PBEsol predicts that Sn substituting for Ga (site 5 of 5) in ordered Sc0.125Ga0.625Al0.25N [Cm] (site fraction 1/10) has a substitution energy of 2.91 eV. LDA predicts that a neutral Ti vacancy defect (site 2 of 2) in Zr2Ti4MoN7 [P-1] (42-atom supercell) has a density of states within about 0.4 eV of the Fermi level of 0.397 states/eV per atom. PBEsol gives Nb3WCr8 [P3m1] a density of states within about 0.4 eV of the Fermi level of 1.204 states/eV per atom. r2SCAN gives the (101) surface of MgTi [P4/nmm] (13.7 Å film) a work function of 3.61 eV.